{"formula": "intralayer Si interstitial in free-standing monolayer 2H-MoTe₂", "xc": "r2SCAN+rVV10", "most stable charge with Fermi level in mid gap [e]": 0.00}
{"formula": "amorphous SiO₂ with 4.1 OH per 100 Å² of surface", "case": "reaction O-H* + GeCl4 → O-GeCl3* + HCl, 1.45 nm² cell, gas at 10 Pa", "xc": "transition-state theory on HSE06-D3(BJ)//r2SCAN+rVV10", "remark": "r2SCAN+rVV10 missed its lab check on sticking probabilities; a higher saddle may lie on the way; one patch of a glass that a learned potential made; the adsorbed and transition states count from slightly different forms of the surface; the slab has a lower form", "log10 of the net rate per site in s⁻¹, ignoring competing reactions (150 °C)": -5.1, "log10 of the net rate per site in s⁻¹, ignoring competing reactions (250 °C)": -4.2, "log10 of the net rate per site in s⁻¹, ignoring competing reactions (350 °C)": -3.6, "log10 of the net rate per site in s⁻¹, ignoring competing reactions (450 °C)": -3.1}
{"formula": "Ru(0001) (clean surface)", "case": "surface Ru atom (bonded to 9 Ru, and to Ga and Cl of the adsorbate; 0.1 Å above the adsorbate-free surface's top heavy atom; one of 3 alike) beside intact adsorbed GaCl3, coverage 0.99 per nm²", "xc": "PBEsol ΔSCF on r2SCAN+rVV10 geometries", "remark": "its lab check passed, but had no case like this; at best metastable, as a reacted form is lower", "core-level Ru 3d5/2 binding energy (from the Fermi level, calibrated to one measured line) [eV]": 279.70, "core-level Ru 3d5/2 binding-energy shift (relative to the substrate's own line) [eV]": -0.30}
{"formula": "IrO₂", "sg": "P4₂/mnm, no. 136", "case": "Hᵢ diffusion", "xc": "r2SCAN+rVV10 on rescaled r2SCAN geometries", "remark": "not checked against measurements", "migration barrier for diffusion in three dimensions (without zero-point energy) [eV]": 1.79, "migration barrier for diffusion in three dimensions (with zero-point energy from r2SCAN) [eV]": 1.71}
{"formula": "3C-SiC crystal (F-43m) with 1.5×10²¹ bismuth atoms per cubic centimeter incorporated on 3.12% of its silicon sites", "case": "periodic array of neutral dopants, at the undoped r2SCAN lattice, no spin-orbit coupling", "xc": "HSE06 on r2SCAN geometries", "remark": "not checked against measurements", "Fermi level above the conduction band edge (undoped host with as many electrons in rigid bands) [eV]": 0.658, "density of states at the Fermi level (undoped host with as many electrons in rigid bands) [per eV per cm³]": 3.9e+21}
{"formula": "LaCu₂Si₂", "sg": "I4/mmm, no. 139", "case": "r2SCAN structure", "xc": "PBEsol + Boltzmann transport with a constant mean free path", "remark": "the same calculation in r2SCAN missed its lab check", "apparent carrier density from the size of the mean Hall coefficient at 295 K [×10²² cm⁻³]": 1.86, "Hall mobility at 295 K per nm of mean free path [cm²/(V s)]": 2.22}
{"formula": "gaseous Si(NsBu2)", "case": "name: (di-sec-butylamido)silicon", "xc": "PBE0-D3(BJ)//ωB97X-D3(BJ)", "remark": "not checked against measurements", "vertical ionization energy [eV]": 6.16, "adiabatic ionization energy [eV]": 5.80}
{"formula": "Si-C bond breaking by acid hydrolysis (H₃O⁺, aqueous) in the Si(CH₃)₃-CH₃ cluster model of a low-dielectric-constant organosilicate", "case": "3 further explicit waters, etchant at 1 mol/L, dissociative path", "xc": "r2SCAN-D4/SMD//B3LYP-D4", "remark": "this method missed its lab check; probably too high, as the hydronium must stay beside the bond", "Gibbs energy barrier at 25 °C (largest rise from the reactants or any minimum reached first) [kJ/mol]": 144.3, "log10 of the Eyring rate per bond in s⁻¹ (25 °C, 1 mol/L of etchant)": -12.5}
{"formula": "gas-phase reaction SbH2(NEtMe) → SbH3 + MeN=CHMe", "xc": "ωB97M-V//PBE0-D3(BJ)", "remark": "not checked against measurements", "reaction enthalpy at 298 K [kJ/mol]": 51.0, "Gibbs energy of reaction at 298 K and 1 bar [kJ/mol]": 5, "Gibbs energy of reaction at 500 K and 1 bar [kJ/mol]": -27, "Gibbs energy of reaction at 700 K and 1 bar [kJ/mol]": -58}
{"formula": "BaPd₂P₂", "sg": "P4/mmm, no. 123", "case": "r2SCAN structure", "xc": "PBEsol + Boltzmann transport with a constant mean free path", "remark": "not checked against measurements", "transverse orbital magnetoresistance Δρ/ρ (averaged over three axes, with field times mean free path at 100 T nm) [%]": 0.45, "transverse orbital magnetoresistance Δρ/ρ (averaged over three axes, with field times mean free path at 1000 T nm) [%]": 13, "longitudinal orbital magnetoresistance Δρ/ρ (averaged over three axes, with field times mean free path at 100 T nm) [%]": 0.11, "longitudinal orbital magnetoresistance Δρ/ρ (averaged over three axes, with field times mean free path at 1000 T nm) [%]": 2.4}
{"formula": "amorphous InGaZnO4", "case": "O atom (bonded to 2 Ga and 1 Zn; 2.88 Å from the defect) at interstitial H (charge -1; as H on metal; nearest metals In at 2.1 Å, In at 2.1 Å, Zn at 2.7 Å, Ga at 2.7 Å and In at 2.7 Å)", "xc": "r²SCAN", "remark": "not checked against measurements; a learned potential made the glass; usually not the lowest form at this charge; without the cell's charged background, about 0.2 eV higher per unit of positive charge; with the core hole its sign may differ", "initial-state O 1s binding-energy shift (relative to its element's mean in the defect-free film) [eV]": -0.30, "initial-state O 1s binding-energy shift (relative to the same atom without the defect) [eV]": 0.01}
{"formula": "Si(100)-(2×1), with one NH2 and one H on each dimer, and every NH2 on the same side of the row", "case": "band of the scissor of NH2 bonded to Si (2 modes per cell) at the reacting site after the step N-H* + SiMe3(NMe2) → N-SiMe3* + HNMe2, 1.2 nm² cell", "xc": "rev-vdW-DF2", "remark": "the product may have lower forms", "harmonic wavenumber (intensity-weighted mean) [cm-1]": 1525}
{"formula": "gaseous Nb(NH2)", "case": "name: amidoniobium", "xc": "ωB97X-D3(BJ)", "Hirshfeld charge on the Nb atom [e]": 0.20, "Hirshfeld charge on the amido ligand [e]": -0.20, "Hirshfeld spin population on the Nb atom": 3.93, "Hirshfeld spin population on the amido ligand": 0.07}
{"formula": "HCl* dissociation into Cl* and H* on O-precovered, Si-terminated tetragonal MoSi₂(112) (14.5 O/nm²)", "case": "1.24 nm² cell", "xc": "harmonic transition-state theory on optB88-vdW//rev-vdW-DF2", "remark": "the same calculation in rev-vdW-DF2 missed its lab check on clean surfaces' barriers; the surface itself rearranges; the layer has a lower arrangement that the search missed; the layer rearranges into a higher form than its reference, and a lower one may exist; may include a further rebuilding of the surface", "log10 of the forward rate constant in s⁻¹ (200 °C)": 6.9, "log10 of the forward rate constant in s⁻¹ (300 °C)": 7.6, "log10 of the forward rate constant in s⁻¹ (400 °C)": 8.2}
{"formula": "amorphous In-Ga-Zn oxide (In:Ga:Zn = 4:1:1)", "case": "In atom (bonded to 6 O; 3.77 Å from the defect) at an O vacancy holding one H (charge +1; as H on metal; the missing O was bonded to 2 In and 2 Ga; nearest metals Ga at 1.8 Å, Ga at 2.0 Å, In at 2.3 Å, In at 2.4 Å and Ga at 3.4 Å)", "xc": "LAK on r2SCAN geometries", "remark": "such values missed their lab check, which had only other elements; a learned potential made the glass", "quadrupole coupling C_Q of ¹¹⁵In [MHz]": -188}
{"formula": "ScAl", "sg": "Pm-3m, no. 221", "case": "scandium–aluminum divacancy", "xc": "r²SCAN", "remark": "not checked against measurements; uses lower magnetic states in which it wasn't relaxed", "migration volume [Å³]": 3.8, "Vineyard attempt frequency [THz]": 44, "magnitude of the saddle's imaginary frequency [THz]": 2.4}
{"formula": "GaAs", "case": "Ca_Ga, charge -1", "xc": "HSE06 (partly with r2SCAN force constants) + T-matrix", "remark": "not checked against measurements; the defect's scattering is probably a little low; a weak resonance can come from the cell's size; from a small supercell, whose images affect the defect strongly", "resonant phonon-scattering frequency [THz]": 1.4}
{"formula": "third transition state in the aqueous cleavage of the Si-O bond of Si(OH)2F-OSi(OH)3 (a cluster model of SiO2) by acetic acid", "case": "3 further explicit waters, etchant at 1 mol/L, associative path; at this point: Si-O breaks", "xc": "ωB97M-V/SMD//B3LYP-D4", "Si-O Wiberg bond order (bond to the leaving group)": 0.19, "intrinsic atomic orbital charge on the central Si [e]": 1.98, "intrinsic atomic orbital charge on the leaving O [e]": -0.89}
{"formula": "gas-phase reaction Y(MeCp)3 + HF → Y(MeCp)2F + MeCpH", "xc": "ωB97M-V", "remark": "not checked against measurements; the reactants first form a complex; the barrier from the reactants' complex may be much higher", "activation enthalpy at 298 K (one step, from separated reactants) [kJ/mol]": -33.2, "Gibbs energy of activation at 298 K and 1 bar (one step, from separated reactants) [kJ/mol]": 5, "Gibbs energy of activation at 500 K and 1 bar (one step, from separated reactants) [kJ/mol]": 32, "Gibbs energy of activation at 700 K and 1 bar (one step, from separated reactants) [kJ/mol]": 60, "activation entropy at 298 K and 1 bar (one step, from separated reactants) [J/(mol K)]": -128}
{"formula": "Si-substituted wurtzite Al₀.₇₅Sc₀.₂₅N (cation-site fraction 6.25%) with compensating cation vacancies (cation-site fraction 2.08%)", "case": "(0001) film at -3% biaxial strain, one quasi-random Al32Sc12Si3N48 cell, single domain", "xc": "r2SCAN+rVV10", "remark": "this method missed its lab check", "piezoelectric constant d33,f of a clamped film (along its normal) [pm/V]": 4.55}
{"formula": "SiH₂CH₃* → CH₃* + SiH₂* over the Si-terminated (011) facet of PtSi (b < a < c)", "xc": "r2SCAN+rVV10//rev-vdW-DF2", "remark": "not checked against measurements", "reaction energy (each species adsorbed separately) [eV]": -0.45}
{"formula": "Lu₅Ge₃C", "sg": "P6₃/mcm, no. 193", "case": "r2SCAN structure", "xc": "PBEsol + Boltzmann transport with a constant mean free path", "remark": "not checked against measurements", "transverse orbital magnetoresistance Δρ/ρ (averaged over three axes, with field times mean free path at 100 T nm) [%]": 2.6, "transverse orbital magnetoresistance Δρ/ρ (averaged over three axes, with field times mean free path at 1000 T nm) [%]": 48, "longitudinal orbital magnetoresistance Δρ/ρ (averaged over three axes, with field times mean free path at 100 T nm) [%]": 1.2, "longitudinal orbital magnetoresistance Δρ/ρ (averaged over three axes, with field times mean free path at 1000 T nm) [%]": 18}
{"formula": "4H-SiC", "case": "Siᵢ, 4H polytype, charge 0, on the Si site with 4 C at 1.89 to 1.90 Å, atom: C with 5 Si at 1.89 to 2.03 Å, 1.9 Å from the defect", "xc": "HSE06 ΔSCF on r2SCAN geometries", "remark": "such values missed their lab check", "core-level C 1s binding-energy shift (relative to the same site in the perfect crystal) [eV]": 0.87, "core-level C 1s binding-energy shift (relative to the mean over C's sites in the perfect crystal) [eV]": 0.90}
{"formula": "Zn at the symmetric Σ11 (113)[1-10] tilt GB in face-centered cubic Cu", "case": "1.18 solute atoms per nm²", "xc": "PBEsol", "remark": "the same calculation in r2SCAN missed its lab check", "segregation energy from its most stable site in bulk Cu (negative if bound) (most stable site) [eV]": -0.09}
{"formula": "the gas-phase reaction Ru(C2H5)Cp(CO) + SiH(OSiH3)3 → RuH(Si(OSiH3)3)(C2H5)Cp(CO)", "case": "second reactant: a molecular model of a hydride; surface modeled: silica", "xc": "PW6B95-D3(BJ)//ωB97X-D3(BJ)", "remark": "not checked against measurements", "activation enthalpy at 298 K (from separated reactants, singlet path) [kJ/mol]": 30.6}
{"formula": "amorphous 3:1:1 indium-gallium-zinc oxide", "case": "O atom (neighbours Ga at 1.88 Å (which has 4 O), In at 2.13 Å (5 O), In at 2.20 Å (5 O), In at 2.59 Å (4 O); 2.74 Å from the defect) at an O vacancy (charge 0; the missing O was bonded to 2 In and 1 Zn; nearest metals In at 2.0 Å, Zn at 2.1 Å, In at 2.6 Å, In at 2.7 Å and Ga at 3.4 Å), 1 eV broadening, energy scale calibrated to ZnO's measured peak", "xc": "r2SCAN with a full core hole", "remark": "such values missed their lab check; a learned potential made the glass; it may ionize in a larger cell", "onset of the O K-edge absorption (where the cross-section reaches 0.25 Mb) [eV]": 531.66, "centroid of the O K-edge absorption (over 528 to 548 eV) [eV]": 538.03, "peak energy of the O K-edge absorption (1st of 2 peaks) [eV]": 534.5, "peak energy of the O K-edge absorption (2nd of 2 peaks) [eV]": 538.2}
{"formula": "hydroxylated MgO(111), with 13.1 bridging OH per nm²", "case": "band of the symmetric Hf-Cl stretch of Cl bonded to Hf (mixed with the motion of the slab's own bonds; one mode per cell) at the reacting site after the step O-H* + HfCl4 → O-HfCl3* + HCl, 0.9 nm² cell", "xc": "PBEsol", "remark": "the product may have lower forms", "mean length of the stretching bonds [Å]": 2.407}
{"formula": "gas-phase reaction SbH2(tBu) → SbH + isobutane", "xc": "transition-state theory on ωB97M-V//PBE0-D3(BJ)", "remark": "not checked against measurements; the products need a change of spin", "log10 of the high-pressure rate constant in s⁻¹ (200 °C)": -6.6, "log10 of the high-pressure rate constant in s⁻¹ (300 °C)": -3.1, "log10 of the high-pressure rate constant in s⁻¹ (400 °C)": -0.6}
{"formula": "N substituting for O at a (11-20)-oriented 180° domain wall in R3c LiNbO₃", "case": "the Y wall, charge -1, defect at (0.625, 0.875, 0.25) of the non-polar parent's rhombohedral cell, one defect per 82 Å² of wall", "xc": "r2SCAN+rVV10", "remark": "not checked against measurements; the two domains differ here, though by symmetry they shouldn't; uncorrected for its images' field, which can attract the wall", "binding energy to the wall (positive if they attract) [eV]": -0.005, "size of its energy difference between the two domains [eV]": 0.033}
{"formula": "gaseous AlBr3 in the saturated vapor over solid Al2Br6", "case": "molecular crystal, space group P21/c, 2 formula units per primitive cell", "xc": "rev-vdW-DF2", "remark": "this method missed its lab check on differences between like compounds; melting and decomposition are ignored; a very soft mode may overstate the entropy and pressure; this functional's sublimation energies depend on the pseudopotentials", "mole fraction (at the temperature where the vapor pressure is 1 Torr)": 0.0027}
{"formula": "AlN", "sg": "P63mc", "case": "Tl on Al's site at the inversion domain boundary of the type IDB* on (10-10), charge 0", "xc": "r²SCAN", "remark": "not checked against measurements", "segregation energy (on the site nearest the fault plane, negative if bound) [eV]": 0.099, "segregation energy (on the lowest site near the fault, negative if bound) [eV]": -0.011}
{"formula": "oxygen vacancy near the a-HfO₂/a-In₂O₃ interface", "case": "5.5 Å into the amorphous HfO2 from interface 2, at a site bonded to 4 Hf, Fermi level at the VBM of amorphous In2O3, against O2 molecules", "xc": "HISS", "remark": "one site in one model; a lower structure may be missing; not checked against measurements", "formation energy (charge +2) [eV]": -3.06}